Simulation summary

Compound, Symmetry, Functional, Remark, Enthalpy of mixing ΔH_mix from the R3 end members Al7P4Sb3 and Al7P4As3 [meV per atom]
triclinic Al7P4Sb2As, #1, HSE06, doubtful: it includes the strain energy of another functional's geometry, 5.467